HSE predicts that a technetium-on-hafnium substitution in monoclinic HfO2 (charge -1, spin 1, about C1 symmetry, nucleus: Tc with 6 O at 2.00 to 2.23 Å, part of the defect and with the most spin) (remark: not checked against measurements) has a ⁹⁹Tc quadrupole coupling χ = eQV_zz/h of -56.4 MHz and a ηQ of 0.43. HSE predicts that a technetium-on-gallium substitution in wurtzite GaN (charge +2, spin 1, about C3v symmetry, nucleus: Tc with 4 N at 1.90 to 1.92 Å, part of the defect and with the most spin) (remark: not checked against measurements) has a ⁹⁹Tc quadrupole coupling χ = eQV_zz/h of -3.13 MHz and a ηQ of 0.00. HSE gives a technetium-on-aluminum substitution in wurtzite AlN (charge -1, spin 5/2, about C3v symmetry, nucleus: Tc with 4 N at 2.14 to 2.15 Å, part of the defect and with the most spin) (remark: not checked against measurements) a ⁹⁹Tc quadrupole coupling χ = eQV_zz/h of 1.96 MHz and a ηQ of 0.00.